Computed values

* cubic scandium trialuminide (Al3Sc) (#221), Al_i defect, Al-Al dumbbell on Al's site, oriented about ⟨100⟩: r2SCAN + dilute-defect thermodynamics (remark: not checked against measurements) apparent defect formation energy at 300 °C, stoichiometric composition 3.17 eV, E_f^eff (300 °C, 0.2 at.% excess Al) 2.74 eV, E_f^eff (300 °C, 0.2 at.% excess Sc) 3.61 eV
* isolated neutral B–Zn atom pair, lowest electronic state found, relative to the separate atoms: scalar-relativistic r2SCAN (remark: not checked against measurements) pair potential V(r) at r = 0.35 Å 851.8 eV, pair potential V(r) at r = 0.4 Å 615.4 eV, pair potential V(r) at r = 0.45 Å 451.3 eV, pair potential V(r) at r = 0.5 Å 331.8 eV, pair potential V(r) at r = 0.6 Å 179.8 eV, pair potential V(r) at r = 0.7 Å 102.1 eV
* P21/c monoclinic phase of HfO2 with Sc dopants on 6.25% of cation sites and Ta co-dopants on 6.25%, stress-free, one quasi-random Hf28Sc2Ta2O64 cell: LDA (remark: not checked against measurements) shortest edge length of the pseudo-cubic unit cell 5.037 Å, length of the middle pseudocubic axis 5.131 Å, longest pseudocubic lattice constant 5.204 Å
* a-InGaZnO (In:Ga:Zn = 1:1:2), O atom (bonded to 1 In, 1 Ga and 1 Zn; to 2 In, 1 Ga and 1 Zn without the defect; 2.43 Å from the defect) at an O vacancy holding one H (charge -1; as H on metal; the missing O was bonded to 1 In, 1 Ga and 2 Zn; nearest metals In at 1.7 Å, In at 2.1 Å, Zn at 2.2 Å, Ga at 2.7 Å and Zn at 3.2 Å): HSE06 on r2SCAN geometries (remark: such values missed their lab check; a learned potential made the glass; metals trap two of the electrons, and in HSE06 such forms are almost never as stable as charge +1; includes a lasting rearrangement of the glass) ¹⁷O NMR quadrupolar coupling parameter C_Q 4.58 MHz
* one Sn atom on free-standing graphene with a divacancy whose 4 rim atoms are replaced by N: r2SCAN+rVV10 (remark: not checked against measurements; leaving the opening costs more) through-plane migration barrier across the sheet from the landing site 3.31 eV
* free pair of neutral nickel atoms, lowest electronic state found, classical scattering by the repulsive part of the potential, by centre-of-mass energy: scalar-relativistic LDA (remark: not checked against measurements) momentum-transport cross section for collisions at 100 eV 3.20 Å², momentum-transport cross section for collisions at 300 eV 2.03 Å², momentum-transport cross section for collisions at 1000 eV 1.08 Å², momentum-transport cross section for collisions at 3000 eV 0.571 Å²
* reaction SiF3CH3(a) → SiF2CH3(a) + F(a) on δ-Ni2Si(100), Ni termination, b < a < c axis convention: r2SCAN+rVV10//rev-vdW-DF2 (remark: not checked against measurements) reaction energy at infinite separation of the adsorbed species 0.12 eV
* silicon (100) surface in the 2×1 reconstruction with one hydrogen atom bonded to each dimer atom, C atom (in C5H3F6O2; bonded to H and 2 C) of reacted hexafluoroacetylacetone (enol) (turned into C5H3F6O2 (with H from the slab, on Si)), coverage 0.85 per nm²: r2SCAN on r2SCAN+rVV10 geometries (remark: other products may be lower) ground-state q_Bader(C) 0.18 e, Bader charge of C with the core hole (hole charge included) -1.23 e, adsorbate's uptake of Bader electrons in response to core ionisation (overstates the charge transfer) 0.10